Compound; Space group; Case; Functional; Remark; Result
SnTi2O; Cmmm; -; MACE-MPA-0 (machine-learned potential); -; E_form -1.2 eV per atom
TaNb2Mo3; Amm2; -; HSE12s; -; volume per atom 16 Å3/atom
Na₄BeAs₂; R3̄m, #166; -; DFT (r2SCAN); -; "mass per unit volume 2.377 g/cm^3; average distance from each atom to its closest neighbor 2.585 Å; unit-cell parameter a 5.031 Å; unit cell dimension c 23.98 Å; mean first-shell distance ⟨R⟩ for the Na site 3.512 Å"
NaSbSe₂; R3̄m, #166; -; hybrid DFT (HSE06); -; volume per atom 26 Å3/atom
In₂Mg; C2/m, #12; -; optB86b-vdW; doubtful: it includes the strain energy of another functional's geometry; E_form -0.1 eV per atom
Ru2Rh; C2/c; -; DFT (r2SCAN); -; "mass per unit volume 12.46 g/cm^3; average distance from each atom to its closest neighbor 2.644 Å; unit-cell parameter a 8.109 Å; unit-cell parameter b 4.685 Å; unit cell dimension c 5.069 Å; conventional unit cell angle β 122.4 deg"
Ca4Co4BCSi2; C2/m; -; HISS; -; volume per atom 17 Å3/atom
alpha-Zr₂N₂S; -; -; PBEsol on HSE06 bands with spin–orbit coupling; -; "300 K electron mobility averaged over x, y and z 199.2 cm² V⁻¹ s⁻¹; electron mobility (⊥ c, 300 K) 238.3 cm² V⁻¹ s⁻¹; electron mobility parallel to c at room temperature 121.0 cm² V⁻¹ s⁻¹; μ_e along the stress axis at room temperature 121.0 cm² V⁻¹ s⁻¹; electron mobility μ_e at room temperature averaged over directions normal to the stress axis 238.3 cm² V⁻¹ s⁻¹; isotropically averaged hole mobility (T = 300 K) 195.0 cm² V⁻¹ s⁻¹"
LaCN₂F; P2₁/m, #11; -; DFT (PBEsol); -; volume per atom 13 Å3/atom
VWN₂; Pmm2, #25; -; DFT-LDA; without LO-TO splitting; highest Γ-point phonon frequency 670 cm-1
Cr₂Ga; I4/mmm, #139; -; SCAN; doubtful: it includes the strain energy of another functional's geometry; E_form -0.1 eV per atom
HfTiSi₂C₄; P3m1, #156; -; DFT (r2SCAN); -; E_form -0.2 eV per atom
LiInGeF₆; P312, #149; -; SCAN+rVV10; doubtful: it includes the strain energy of another functional's geometry; E_form -2.7 eV per atom
AuZrPO₅; C2/c, #15; -; DFT (r2SCAN); -; volume per atom 14 Å3/atom
Sc3In2YN6; P-3m1; -; DFT-LDA; -; volume per atom 12 Å3/atom
AlGaPBi; Cc, #9; -; PBEsol+D3(BJ); -; volume per atom 25 Å3/atom
Sr₂AlNbO₆; Fm3̄m, #225; ε_biax = +1% in the (110) plane; DD-r2SCANH; -; theoretical E_g 5.4 eV
AlSn₃Cu₂; Fmm2, #42; -3.6% uniaxial deformation along [010]; MACE-MPA-0 (machine-learned potential); -; volume per atom 20 Å3/atom
Cd₂STe; Pmn2₁, #31; at 1.5 GPa; DFT (r2SCAN); -; lowest q = 0 optical phonon frequency ν_opt (minus sign if imaginary) 30.27 cm-1
fluorite-type NiSi₂; -; +2.25% biaxial strain parallel to (110), zero out-of-plane strain; GFN1-xTB (tight binding); -; lowest q = 0 optical phonon frequency ν_opt (minus sign if imaginary) 132.2 cm-1
MgSc₂SeSTe₂; P1, #1; at the lattice parameters of MgIn₂SeSTe₂; DFT (r2SCAN); -; theoretical lowest direct bandgap 1.919 eV
MgTiCu4; F-43m; -; DFT (r2SCAN); -; "mass per unit volume 6.673 g/cm^3; average distance from each atom to its closest neighbor 2.570 Å; unit-cell parameter a 6.874 Å; mean bond length between the Ti site and its 16 nearest neighbours 2.882 Å"
Rb₂SnH₆; Fm3̄m, #225; -; DFT (PBEsol); -; volume per atom 16 Å3/atom
C11b Cr₂Al; -; +2% [100] uniaxial strain, lateral dimensions fixed; DFT-LDA; -; "density of states within about 0.2 eV of the Fermi energy 0.838 states/eV per atom; average Fermi velocity 2.754 10⁵ m/s; E_strained − E_unstrained 5.545 meV per atom; uniaxial stress (+ tensile, − compressive) 7.325 GPa"
D019 Ti₃In; -; -; DFT (r2SCAN); -; volume per atom 18 Å3/atom
In₄NSb₃; Pmm2, #25; -; r2SCAN+D3(BJ)-ATM+SOC; -; volume per atom 29 Å3/atom
RbInGeBr₆; P312, #149; -; DFT-LDA; doubtful; harmonic mean of the directional hole effective masses 5.385 m₀
Ba2CrTeO6; Fm-3m; -; DFT (r2SCAN); -; total magnetic moment per atom 0.4 μB per atom
CaTe; P63/mmc; -; RS-DDH; -; theoretical lowest direct bandgap 3.087 eV
CaIn₂O₄; P2₁/m, #11; -; DFT (r2SCAN); -; "mass per unit volume 5.608 g/cm^3; average distance from each atom to its closest neighbor 2.150 Å; unit-cell parameter a 6.279 Å; unit-cell parameter b 4.299 Å; unit cell dimension c 7.359 Å; conventional unit cell angle β 95.85 deg"
Al₂SeSBr₂; P1̄, #2; -; HSE06+D3; -; theoretical E_g 4.3 eV
InAl3Sb4; P3m1; +2% biaxial strain in the (11-20) plane; DFT (r2SCAN); -; lowest q = 0 optical phonon frequency ν_opt (minus sign if imaginary) 35.60 cm-1